The V_Se^0 defect (next to 2 Ga) in ordered In0.5Ga0.375Al0.125Se in P-42m (32-atom cell) was studied in r²SCAN, where its density of states N(E) averaged over approximately EF ± 0.4 eV equals 0.135 states/eV per atom. Zn2NI in Pnma was studied in HSE, where its formation energy per atom equals -0.3 eV/atom. The (10-10) surface of In2Sn7 in P-31m (19.7 Å film) was studied in DFT-LDA, where its work function equals 4.1 eV. Within r²SCAN, NaLa2IrO6 in P21/c is found to have a largest on-site spin moment of 0.967 μB.